DFT results

V4N in Pm-3m
functional: LDA
lowest optical phonon at the zone centre (negative if imaginary): 189.8 cm⁻¹

ScInAl2N4 in Cmmm, under an applied pressure of 6 GPa
functional: PBEsol
volume: 10.1 Å³/atom

W5Rh in P4/mmm
functional: PBEsol
remark: without LO-TO splitting
highest zone-center phonon: 202 cm-1

SrIrPb in P4/nmm, under an applied pressure of 4 GPa
functional: CHGNet 0.3.0 (machine-learned potential)
volume: 25.3 Å³/atom

GeSeTe, sheet, +1% biaxial strain in its plane
functional: SOGGA
remark: without LO-TO splitting
highest zone-center phonon: 247 cm-1

silicon(IV) oxide in P21, applied [100]–[010] shear of +3%
functional: PET-MAD-S 1.6 (machine-learned potential)
energy relative to the unstrained cell: 1.151 meV/atom
shear stress: 0.815 GPa

Al3Te2Se2 in C2/m, +1.5% biaxial strain in the (100) plane, other dimensions held
functional: r2SCAN
density of states within about 0.2 eV of the Fermi level: 0.222 states/eV per atom
energy relative to the unstrained cell: 3.982 meV/atom
mean in-plane stress, positive in tension: 1.713 GPa

PdAu4Ag3 in I4/mmm
functional: r²SCAN+D3(BJ)+SOC
volume: 16.6 Å³/atom